First-principles data

When substitutional Ta on one Si site 4.4 Å below the Si-terminated C54-TiSi2(111) surface (a < b < c setting) is calculated with rev-vdW-DF2 (remark: this method missed its lab check on pure metals; the clean surface is partly reconstructed), the substitution energy (Ta taken from solid Ta, Si returned to solid Si) is 1.53 eV.